Calculated properties

According to PBE, FeTiO3 (Cmcm, orthorhombic) has an average DOS within approximately ±0.2 eV of the Fermi level of 0.387 states/eV per atom, a spin polarization near EF of -99.46 % and a maximum atom-resolved spin moment of 3.606 μB. Experiment gives FeTiO3 (ilmenite, R-3) an ordered moment of 4 μB (for Fe).
According to PBEsol, SnVGe2 (Pmm2) has an average DOS within approximately ±0.2 eV of the Fermi level of 0.605 states/eV per atom.
At the LDA level, Sn2Ag3Au3 (Amm2, orthorhombic) (ε_biax = -1.2% in the (001) plane) (remark: doubtful) shows an average DOS within approximately ±0.2 eV of the Fermi level of 0.243 states/eV per atom and an E_strained − E_unstrained of 1.386 meV/atom.
At the revPBE level, fluorite-type CoSi2 (Fm-3m, cubic) shows an average DOS within approximately ±0.2 eV of the Fermi level of 0.359 states/eV per atom and a Fermi-surface average of vF of 7.239 10⁵ m/s.